Computed values

Crystal & Space group & Case & Theory & Remark & Result \\
\hline
wurtzite aluminium nitride & P6$_3$mc & Cr dopant on an Al site, charge +1, spin 1, about C3v symmetry, nucleus: N with 1 Cr at 1.86 Å and 3 Al at 1.93 to 1.94 Å, 1.86 Å from the atom with the most spin, mean of 3 alike & HSE & - & isotropic ¹⁴N hyperfine coupling a -4.00 MHz; axial ¹⁴N hyperfine coupling b (A∥ = a + 2b) -1.20 MHz; quadrupole coupling eQVzz/h of ¹⁴N 0.72 MHz; field-gradient asymmetry η 0.35; net spin on the atom (in its Voronoi cell) -0.018 electrons; net s spin on the atom (in its PAW sphere) -0.003 electrons \\
wurtzite gallium mononitride & - & Mn dopant on a Ga site neighboring a missing Ga atom, charge +1, spin 2, about C1 symmetry, nucleus: N with 3 Ga at 1.93 Å, 5.13 Å from the atom with the most spin & DD-PBE0 on HSE06 geometries & a state with opposed spins is lower; the ground state is unsure & isotropic ¹⁴N hyperfine coupling a 8.28 MHz; axial ¹⁴N hyperfine coupling b (A∥ = a + 2b) 9.08 MHz; quadrupole coupling eQVzz/h of ¹⁴N 3.81 MHz; net spin on the atom (in its Voronoi cell) 0.790 electrons \\
cubic boron nitride & F-43m & Ti dopant on a B site, charge -1, spin 1, about Td symmetry, nucleus: N with 4 B at 1.56 to 1.59 Å, 3.0 Å from the atom with the most spin, mean of 12 alike & HSE & - & isotropic ¹⁴N hyperfine coupling a 0.15 MHz; axial ¹⁴N hyperfine coupling b (A∥ = a + 2b) 0.20 MHz; net spin on the atom (in its Voronoi cell) 0.004 electrons \\